Calculated properties

* InGaZnO$_4$ (amorphous), Zn atom (neighbours O at 1.86, 1.87, 2.13 and 2.16 Å; nearest metal In at 2.87 Å; 2.88 Å from the defect) at an O vacancy holding two H (charge +1; as two H on metals; the missing O was bonded to 1 Ga and 2 Zn; nearest metals Zn at 1.7 Å, Zn at 2.6 Å, Ga at 3.5 Å, Zn at 3.5 Å and Zn at 3.5 Å): r2SCAN meta-GGA (remark: a learned potential made the glass; this form is never the stable one in HSE06) integrated s spin density within the atom's PAW sphere -0.001 electrons, α minus β p-electron population in the atom's PAW sphere 0.000 electrons, d contribution to the atomic spin moment inside the PAW sphere 0.004 electrons